Q: What does r2SCAN meta-GGA give for BaPdSi (#198)?
A: The magnetic moment is 0.00 μ_B/atom.